First-principles data

Formula; Symmetry; Method; Result
MnH2P3O10·2H2O; P2/c; r²SCAN+U+rVV10; "elastic constant (C11) 49.4 GPa; elastic constant (C12) 11.5 GPa; elastic constant (C13) 13.2 GPa; elastic constant (C22) 78.2 GPa; elastic constant (C23) 14.1 GPa; elastic constant (C33) 78.5 GPa"
Sn2Ag5; C2/c; r2SCAN meta-GGA; "mean Bader charge (Ag) -0.08 e; mean Bader charge (Sn) 0.21 e"
ScNiAgF6; P-31c; r²SCAN+U; "electrons per atom (filled shells, F 2p) 5.7; band centre from the valence band top (filled shells, F 2p) -4.31 eV"
In3NbCs7As5; P-1; r²SCAN+rVV10 shifted to the HSE06 gap; "refractive index at 589 nm (at 41° from b) 3.00; refractive index at 589 nm (at 40° from c) 3.13; refractive index at 589 nm (at 43° from a) 3.72"
NbSrSbO6; P-31c; r²SCAN shifted to the HSE06 gap; "refractive index at 589 nm (across c) 2.01; refractive index at 589 nm (along c) 1.88"
NiKCl3; P6_3cm; r²SCAN+U; bulk modulus 21 GPa
WCaNa2F8; Pmmm; r²SCAN+U; "effective density of valence states at 300 K 2.5e+20 per cm³; distance to the next valence band of its spin 0.25 eV; distance to the valence top of the other spin 1.40 eV"
La5Sb3Br; P63/mcm; r²SCAN+rVV10; states at Fermi level with spin-orbit coupling 0.59 per eV per atom